Computed values

tausonite (TiSrO<sub>3</sub>), +1% equibiaxial strain in (110) | PBE | ρ 4.909 g/cm^3 | mean distance to the closest neighbouring atom 2.137 Å | shortest Sr–X distance (X in the first shell) 2.770 Å | maximum distance from Sr to its first-shell neighbors 2.815 Å | out-of-plane strain ε<sub>⊥</sub> for the (110) orientation -0.606 % [experiment: unstrained TiSrO3 (isometric, Pm-3m): density = 5.13 g/cm³ (single crystal)]